When Ba2Ni5Ge4 (space group C2/m) ((010) plane strained biaxially by +0.8%) is calculated with rev-vdW-DF2, the density of states within about 0.4 eV of the Fermi energy is 0.598 states/eV per atom.
When alpha-FeSO4 (uniaxial strain ∥ [100]: +2.4%) is calculated with PBE (remark: doubtful), the σ (uniaxial, tension positive) is 1.604 GPa.
When a sheet of Ga4Te2SeS is calculated with PBE (remark: doubtful), the E_vac − E_CBM is 4.03 eV.
We ran PBE0@PBE on CdZn2Se3 (space group P3m1) (+1.5% uniaxial strain along [11-20]) and found that its calculated direct gap Eg,dir is 2.376 eV.